Computed values

Formula	Space group	Case	Functional	Remark	Result
CaFe2P2	-	(101) slab, t ≈ 7 Å, outermost P atoms replaced with As	DFT (PBE)	-	electronic DOS in a window of about ±0.2 eV centered on the Fermi energy 0.808 states/eV per atom; near-EF spin polarization -34.68 %; largest local spin magnetic moment μ_spin 1.887 Bohr magnetons
Ta3CN2 (010)	Cm, no. 8	5.9 Å thin film	r2SCAN meta-GGA	-	electronic DOS in a window of about ±0.2 eV centered on the Fermi energy 0.533 states/eV per atom
NaBi	-	(110) slab, ~12 Å thick ({100} of the parent cubic lattice), outermost Na replaced by Ag	PBE+rVV10L	doubtful	electronic DOS in a window of about ±0.2 eV centered on the Fermi energy 0.567 states/eV per atom
hcp lithium (0001)	P63/mmc, no. 194	10.2 Å thin film	DFT (PBEsol)	-	electronic DOS in a window of about ±0.2 eV centered on the Fermi energy 0.521 states/eV per atom
HfMoSi (100)	Pnma, no. 62	10.4 Å thin film	r2SCAN meta-GGA	-	electronic DOS in a window of about ±0.2 eV centered on the Fermi energy 0.585 states/eV per atom
Ru3Ga	P63/mmc	-	DFT (PBE)	-	electronic DOS in a window of about ±0.2 eV centered on the Fermi energy 1.427 states/eV per atom
VWCN (11-20)	R3m, no. 160	7.5 Å thin film	DFT (PBE)	-	electronic DOS in a window of about ±0.2 eV centered on the Fermi energy 0.626 states/eV per atom
NbW2Si6 (100)	C2/m, no. 12	11.9 Å thin film	DFT-LDA	-	electronic DOS in a window of about ±0.2 eV centered on the Fermi energy 0.332 states/eV per atom
Fe4Ni	I4/m	(110) surface, 8.8 Å film	DFT (PBEsol)	-	electronic DOS in a window of about ±0.2 eV centered on the Fermi energy 1.149 states/eV per atom; near-EF spin polarization -65.22 %; largest local spin magnetic moment μ_spin 2.927 Bohr magnetons
C49 TiSi2	Cmcm	(001) surface, 3.6 Å film	DFT (PBE)	-	electronic DOS in a window of about ±0.2 eV centered on the Fermi energy 0.691 states/eV per atom
Mo2Fe	Fmmm, no. 69	-	DFT (PBE)	-	electronic DOS in a window of about ±0.2 eV centered on the Fermi energy 0.689 states/eV per atom; average band velocity magnitude at EF 5.279 10⁵ m/s; near-EF spin polarization 9.21 %; largest local spin magnetic moment μ_spin 2.313 Bohr magnetons
NiAs2 (nickel diarsenide)	Fm-3m, no. 225	(111) face, 10.2 Å thin film	DFT-LDA	-	electronic DOS in a window of about ±0.2 eV centered on the Fermi energy 0.440 states/eV per atom